DFT results

## gaseous Ni(CO)3, name: tricarbonylnickel
r2SCAN-D4//ωB97X-D3(BJ) results
remark: not checked against measurements
vertical electron affinity: 1.21 eV
adiabatic electron affinity: 1.48 eV
anion vertical detachment energy: 1.48 eV

## one P atom on free-standing pristine monolayer h-BN
rev-vdW-DF2 on r2SCAN+rVV10 geometries results
remark: barely checked against measurements
binding energy (at its deepest site, against the free atom, positive if bound): 0.16 eV

## F-modified (100) Si (2×1 reconstruction, starting termination of one H per dimer atom, 6.8 F-for-H substitutions per nm²), recoil ejection of F from the surface, kick along the outward normal to the F atom, which has 1 F-Si bond to the surface and is outermost, 1.18 nm² cell at 0 K
r2SCAN+rVV10 on r2SCAN geometries results
remark: the same calculation in r2SCAN missed its lab check on differences between elements' cohesive energies
frozen-atom removal energy (to take neutral F far away with every atom frozen): 5.76 eV

## a free-standing (110) film of 6 cation layers cut from tetragonal (P42/nmc) Hf0.5Zr0.5O2, indexed on a 3.6 × 3.6 × 5.2 Å cell, Hf and Zr in alternate planes, with 1 × (O added as a peroxide) on each face per 26 Å² cell
r2SCAN+rVV10 results
remark: not checked against measurements; it may have no barrier to the lower form; only metastable
spacing between cation layers 1 and 2 (counted from the face with the higher vacuum level): 2.566 Å
spacing between cation layers 2 and 3 (counted from the face with the higher vacuum level): 2.564 Å
spacing between cation layers 3 and 4 (counted from the face with the higher vacuum level): 2.540 Å
spacing between cation layers 4 and 5 (counted from the face with the higher vacuum level): 2.569 Å
spacing between cation layers 5 and 6 (counted from the face with the higher vacuum level): 2.567 Å

## initially bare TiN(100), then modified (N replaced by O: 5.6 per nm²), recoil ejection of O from the surface, kick along the outward normal to the O atom, which has 5 O-Ti bonds to the surface and lies 0.16 Å below the highest atom, 0.71 nm² cell at 0 K, one trajectory after a recoil of 9.549 eV
r2SCAN molecular dynamics results
force pulling the O back (at 5.07 fs): 1.61 eV/Å
force pulling the O back (at 10.37 fs): 2.98 eV/Å
force pulling the O back (at 15.19 fs): 3.68 eV/Å
force pulling the O back (at 21.84 fs): 3.59 eV/Å
force pulling the O back (at 29.98 fs): 2.17 eV/Å
force pulling the O back (at 38.12 fs): 1.31 eV/Å

## short-circuited metal-insulator-metal stack (metal: V(110), insulator: wurtzite AlN(0001)), 8 cation planes thick, bcc V strained to fit the film, abrupt single-domain model, planes counted from the interface that the polarization points away from
r2SCAN+rVV10 results
remark: not checked against measurements
density of states at the Fermi level in cation plane 1: 0.014 per eV per cation
density of states at the Fermi level in cation plane 2: 0.00092 per eV per cation
density of states at the Fermi level in cation plane 3: 9.8e-05 per eV per cation
density of states at the Fermi level in cation plane 4: 1.5e-05 per eV per cation
density of states at the Fermi level in cation plane 5: 3.8e-05 per eV per cation
density of states at the Fermi level in cation plane 6: 0.00038 per eV per cation

## the gas-phase dissociative ionization e⁻ + SiH3(OiPr) → SiH2(OiPr)⁺ + H + 2 e⁻
CCSD(T)//ωB97X-D3(BJ) results
remark: not checked against measurements
thermochemical threshold energy at 0 K: 10.70 eV

## amorphous indium gallium zinc oxide with an atomic ratio of In:Ga:Zn = 1:3:2, Ga atom (bonded to 4 O; 3.08 Å from the defect) at an O vacancy holding one H (charge -1; as H on metal; the missing O was bonded to 2 Ga and 1 Zn; nearest metals Zn at 1.9 Å, Ga at 2.0 Å, Ga at 2.7 Å, Ga at 3.2 Å and In at 3.4 Å)
DFT-r2SCAN results
remark: such values missed their lab check; a learned potential made the glass; metals trap two of the electrons, and in HSE06 such forms are almost never as stable as charge +1
quadrupole coupling C_Q of ⁷¹Ga: 28.6 MHz
field-gradient asymmetry η: 0.17

## amorphous In-Zn-O with In:Zn = 1:3, O atom (bonded to 3 In and 1 Zn; 3.59 Å from the defect) at an O vacancy holding one H (charge -1; as H on metal; the missing O was bonded to 1 In and 3 Zn; nearest metals Zn at 2.0 Å, Zn at 2.1 Å, Zn at 2.4 Å, In at 2.5 Å and Zn at 3.1 Å)
DFT-r2SCAN results
remark: such values missed their lab check; a learned potential made the glass; it may ionize in a larger cell; metals trap two of the electrons, and in HSE06 such forms are almost never as stable as charge +1; includes a lasting rearrangement of the glass
quadrupole coupling C_Q of ¹⁷O: 2.90 MHz
field-gradient asymmetry η: 0.87

## 1L MoS$_2$, chlorine-for-sulfur substitution, 2.9 atoms/nm², 1.40 nm² cell
r2SCAN+rVV10 results
number of broken back bonds in the cell: 0.0

## gas-phase reaction SiH3F → SiHF + H2
ωB97M(2)//PBE0-D3(BJ) results
remark: the same calculation in ωB97M-V missed its lab check on main-group barriers
activation enthalpy at 298 K (one step): 287.4 kJ/mol

## tausonite (TiSrO$_3$), H in an interstitial position (H$_\text{i}$)
DFT-r2SCAN results
Bader charge of the H atom (defect charge +1): 0.54 e

## SiHCl3 adsorbed on Si/Ti-terminated C54-TiSi2(131) (axes a < b < c)
optB88-vdW//rev-vdW-DF2 results
remark: the same calculation in rev-vdW-DF2 missed its lab check on binding energies
harmonic free energy of adsorption at 10 Pa (200 °C): 0.20 eV
harmonic free energy of adsorption at 10 Pa (300 °C): 0.44 eV
harmonic free energy of adsorption at 10 Pa (400 °C): 0.68 eV

## bare Co(0001), ordered monolayer of the phosphonic acid C12H27O3P (R-PO(OH)2 → RPO3H* + ½ H2, R = dodecyl), 4.76 molecules per nm², 1 per cell
r2SCAN+rVV10 on rev-vdW-DF2 geometries results
remark: this kind of calculation missed its lab check; such changes were mostly too negative
change in work function on coating: -1.62 eV

## Hf-substituted wurtzite Al$_{0.75}$Sc$_{0.25}$N (cation-site fraction 6.25%) with compensating cation vacancies (cation-site fraction 2.08%), (0001) film at -1% biaxial strain, one quasi-random Al32Sc12Hf3N48 cell
DFT (LDA) results
remark: the same calculation in r2SCAN+rVV10 missed its lab check
optical permittivity perpendicular to c: 5.37
optical permittivity along c: 5.73

## nitrided SiO2 on the polar faces of 4H-SiC, Si atom (bonded to 1 H at 1.79 Å and 3 C at 1.84 to 1.85 Å; bonded to the added H; 5.9 Å into the 4H-SiC from the interface at the Si face (0001) of 4H-SiC) at interstitial H (charge +1; 4.5 Å into the 4H-SiC from the interface at the Si face (0001) of 4H-SiC) in a stack
HSE06 ΔSCF results
remark: atoms' shifts narrowly missed their lab check; one small model of the interface; the frozen core made Si's shifts 12% too large in test molecules
core-level Si 2p binding-energy shift (relative to the same atom without the defect): 1.22 eV